Simulation summary

We ran ωB97M-V//ωB97X-D3(BJ) on gaseous YH(NMe2)2 (name: bis(dimethylamido)hydridoyttrium) and found that its Y 5s share of the extra electron's orbital in the relaxed anion is 36 %, its Y 4d share of the extra electron's orbital in the relaxed anion is 22 %, its share of the extra electron's orbital in the relaxed anion that lies outside the free atoms' occupied shells is 35 % and its root-mean-square radius of the extra electron's orbital in the relaxed anion is 2.7 Å.